HSE06-D3(BJ)//r²SCAN+rVV10 gives the reaction Ru(chd)(CO)2* + H2 → Ru(chd)(CO)2(H2) (which leaves the surface) on non-crystalline Al2O3 (OH coverage 7.2 nm⁻²) carrying the Ru(chd)(CO)2* fragment of Ru(chd)(CO)3 → Ru(chd)(CO)2* + CO (A = 1.11 nm² per cell) (remark: not checked against measurements; one patch of a glass that a learned potential made; the saddle may be that of another motion; the slab has a lower form) an activation barrier (from the adsorbed state) of 0.71 eV and a transition-state energy (relative to the separated reactants) of 0.59 eV.
HSE06-D3(BJ)//r²SCAN+rVV10 predicts that the reaction O-[C3H9Si]* + Ru(EtCp)2 → O-Ru(EtCp)* + [C3H9Si]EtCp (Ru(EtCp)2 = bis(ethylcyclopentadienyl)ruthenium) at a full inhibitor layer of (dimethylamino)trimethylsilane (bound by SiMe3(NMe2) + H* → SiC3H9* + C2H7N; 3.1 per nm²) on hydroxylated monoclinic HfO2(-111), with 2.3 terminal OH and 2.3 bridging OH per nm² (1.31 nm² cell) (remark: not checked against measurements; crowded by its periodic images; from a constrained structure, not a true saddle) has an activation barrier (from the adsorbed state) of 6.24 eV.
optB88-vdW//r²SCAN+rVV10 gives the reaction [C2H3O2]* + MoO2Cl2 → Cl* + [C2H3O2]MoO2Cl* at a full inhibitor layer of acetic acid (bound by AcOH → C2H3O2* + ½ H2; 5.2 per nm²) on bare cubic TaN(100), distorted (A = 1.54 nm² per cell) (remark: not checked against measurements; an unconfirmed saddle; the adsorbed precursor is ionized, so this holds only at about one per cell; the ideal slab's distortion is peculiar to this cell) an activation barrier (from the adsorbed state) of 1.06 eV.
r²SCAN+rVV10 gives the reaction Mo(CO)6 → MoC6O6* (in which its C bonds to the surface's N) on clean TiN(100) surface (A = 1.16 nm² per cell) (remark: this method missed its lab check on barriers) an activation barrier (from the adsorbed state) of 0.76 eV and a transition-state energy (relative to the separated reactants) of -0.90 eV.
HSE06-D3(BJ)//r²SCAN+rVV10 gives the reaction Si-H* + Si3H8 → Si-SiH2(SiH3)* + SiH4 on (110)-oriented silicon terminated with one hydrogen per topmost surface atom (A = 1.25 nm² per cell) (remark: r2SCAN+rVV10 missed its lab check on barriers) an activation barrier (from the adsorbed state) of 2.39 eV and a transition-state energy (relative to the separated reactants) of 1.89 eV.
rev-vdW-DF2//r²SCAN+rVV10 gives the reaction O-H* + Cu(dmap)2 → O-Cu(dmap)* + Hdmap (Cu(dmap)2 = bis(1-dimethylamino-2-propoxo)copper) on methylated amorphous SiO2 (a model of SiOCH), with 2.8 Si-CH3 and 1.4 OH per nm² (1.45 nm² cell) (remark: r2SCAN+rVV10 missed its lab check on barriers; one patch of a glass that a learned potential made; the slab may have a lower form) an activation barrier (from the adsorbed state) of 0.45 eV and a transition-state energy (relative to the separated reactants) of -0.85 eV.
optB88-vdW//r²SCAN+rVV10 gives the reaction C8H20NSi* → CH2* + C7H18NSi* at a full inhibitor layer of butyl(dimethylamino)dimethylsilane (bound by SiMe2(nBu)(NMe2) → SiC8H20N* + ½ H2; 1.9 per nm²) on bare Ru(0001) slab (A = 1.57 nm² per cell) (remark: r2SCAN+rVV10 missed its lab check on layers' densities and losses) an activation barrier of 0.34 eV.
optB88-vdW//r²SCAN+rVV10 predicts that the reaction Mo(CO)6 → Mo(CO)5* + CO* on Co(0001), with a full layer of H in fcc hollows (0.84 nm² cell) (remark: r2SCAN+rVV10 missed its lab check on barriers) has an activation barrier (from the adsorbed state) of 1.23 eV and a transition-state energy (relative to the separated reactants) of 0.71 eV.
rev-vdW-DF2//r²SCAN+rVV10 gives the reaction Hf(NMe2)4 → Hf(NMe2)3* + NMe2* (Hf(NMe2)4 = tetrakis(dimethylamido)hafnium) at a full inhibitor layer of butanethiol (bound by BuSH → C4H9S* + H*; 4.4 per nm²), less one molecule per cell, on bare NiSi(010), in the setting Pnma, whose b is the shortest axis (1.13 nm² cell) (remark: not checked against measurements; crowded by its periodic images; from a constrained structure, not a true saddle; the reference layer relaxed to a lower form; the slab has a lower form) an activation barrier (from the adsorbed state) of 3.72 eV.
optB88-vdW//r²SCAN+rVV10 gives the reaction C4H9S* → C4H9* + S* at a full inhibitor layer of butanethiol (bound by BuSH → C4H9S* + ½ H2; 5.0 per nm²) on (2×1)-O/Mo(110) with 1/2 ML of O at 3-fold sites (A = 1.82 nm² per cell) (remark: r2SCAN+rVV10 missed its lab check on layers' densities and losses) an activation barrier of 1.00 eV.
rev-vdW-DF2//r²SCAN+rVV10 gives the reaction Ru(tmm)(CO)3 → Ru(tmm)(CO)2* + CO* (Ru(tmm)(CO)3 = tricarbonyl(trimethylenemethane)ruthenium) on bare Cu(111) slab (A = 0.88 nm² per cell) (remark: r2SCAN+rVV10 missed its lab check on barriers; a lower, reacted state exists; an approximate top, which may be no true saddle) an activation barrier (from the adsorbed state) of 0.14 eV.
rev-vdW-DF2//r²SCAN+rVV10 predicts that the reaction Si(nPr)(OMe)3 → Si(nPr)(OMe)2* + OMe* (Si(nPr)(OMe)3 = trimethoxy(propyl)silane) on model native oxide of W: a-WO3, 4.1 OH nm⁻² (A = 1.46 nm² per cell) (remark: r2SCAN+rVV10 missed its lab check on barriers; a higher saddle may lie on the way; an unconfirmed saddle; one patch of a glass that a learned potential made) has an activation barrier (from the adsorbed state) of 1.04 eV and a transition-state energy (relative to the separated reactants) of -0.10 eV.
r²SCAN+rVV10 gives the reaction [C4H11O3P]* + Ru(tmm)(CO)3 → [C4H11O3P]Ru(tmm)(CO)2* + CO (Ru(tmm)(CO)3 = tricarbonyl(trimethylenemethane)ruthenium) at a full inhibitor layer of butylphosphonic acid (bound by BuPO3H2 + OH* → PC4H10O3* + H2O; 3.8 per nm²), less one molecule per cell, on disordered RuO2 adlayer on Ru(0001) with surface OH coverage of 3.8 per nm² (model of native RuOx on Ru) (A = 1.57 nm² per cell) (remark: not checked against measurements; an unconfirmed saddle; one patch of a glass that a learned potential made; the reference layer relaxed to a lower form) an activation barrier (from the adsorbed state) of 1.77 eV.
optB88-vdW//r²SCAN+rVV10 gives the reaction C4H9S* + H2O → BuSH + OH* at a full inhibitor layer of butanethiol (bound by BuSH → C4H9S* + ½ H2; 5.4 per nm²) on bare Pt(111) slab (A = 1.67 nm² per cell) (remark: r2SCAN+rVV10 missed its lab check on layers' densities and losses; the reference surface relaxed to a lower form) an activation barrier (from the adsorbed state) of 1.81 eV, a transition-state energy (relative to the separated reactants) of 1.59 eV, a reaction energy (from the separated reactants to the adsorbed products) of 1.56 eV, a reaction energy (from the separated reactants to the separated products) of 1.98 eV and a desorption energy of the gaseous product of 0.42 eV.
optB88-vdW//r²SCAN+rVV10 predicts that the reaction N-H* + CCTBA → N-Co2(CO)6(C6H10·H)* (with further changes of bonds; CCTBA = dicobalt hexacarbonyl tert-butylacetylene) on amorphous Si3N4 with 4.3 NH2 and 4.3 NH per nm² (1.16 nm² cell) (remark: r2SCAN+rVV10 missed its lab check on barriers; a higher saddle may lie on the way; a lower path may exist; a lower, reacted state exists; its edge-sharing tetrahedra may be unusually reactive; one patch of a glass that a learned potential made; the slab has a lower form) has an activation barrier (from the adsorbed state) of 2.25 eV.
RPBE//r²SCAN+rVV10 predicts that the reaction Mo(CO)6 → Mo(CO)5* + CO* on clean TiC(100) surface (A = 1.21 nm² per cell) (remark: r2SCAN+rVV10 missed its lab check on barriers; the saddle may be that of another motion) has an activation barrier (from the adsorbed state) of 0.35 eV and a transition-state energy (relative to the separated reactants) of 1.25 eV.